Calculated properties

Within r2SCAN, P42/nmc-phase ZrO$_{2}$ whose cation sites are 6.25% Sr and whose O sites are 3.12% vacant, the vacancies compensating the dopant (ε$_{xx}$ = ε$_{yy}$ = -2% referred to the polar phase's (111) plane, this phase's own lowest-energy orientation, one SQS realization, Zr$_{30}$Sr$_{2}$O$_{62}$) (remark: not checked against measurements; the tetragonal cell is distorted, and is tetragonal only on average) is found to have a direction-averaged optical permittivity of 4.90.